Computed values

DD-PBE0 on HSE06 geometries run on alpha-Al2O3 (space group R-3c), Ge on Al's site next to Mg on Al's site, charge -1, spin 1/2, about C3 symmetry, nucleus: Al with 6 O at 1.83 to 1.99 Å, 2.83 Å from the atom with the most spin, mean of 3 alike (remark: this charge is never the stable one) finished: ²⁷Al quadrupolar coupling constant = 3.07 MHz, Voronoi spin population of the atom = -0.001 electrons
HSE06 hybrid DFT run on wurtzite aluminium nitride (space group #186), Zr(Al)–Ti(Al) complex, charge +1, spin 1/2, about Cs symmetry, nucleus: Al with 4 N at 1.86 to 1.90 Å, 3.23 Å from the atom with the most spin, mean of 2 alike finished: ²⁷Al quadrupolar coupling constant = -3.20 MHz, asymmetry of the EFG tensor = 0.57, Voronoi spin population of the atom = 0.004 electrons, PAW-sphere p spin population of the atom = 0.001 electrons, Nd↑ − Nd↓ in the atom's PAW sphere = 0.001 electrons
r²SCAN on HSE06 geometries run on hexagonal boron nitride, Al(B) center, at the measured lattice, charge -1, spin 1/2, about Cs symmetry, nucleus: Al with 3 N at 1.78 to 1.79 Å, part of the defect, 2.42 Å from the atom with the most spin (remark: this charge is never the stable one) finished: ²⁷Al quadrupolar coupling constant = 9.23 MHz, Voronoi spin population of the atom = 0.239 electrons